Calculated properties

With GGA-PBEsol, we obtain for pseudobrookite Sc<sub>2</sub>TiO<sub>5</sub> a volume of 12.4 A^3/atom.
Calculations on MoCoGaC (No. 186) with HISS yield a volume of 11.4 A^3/atom.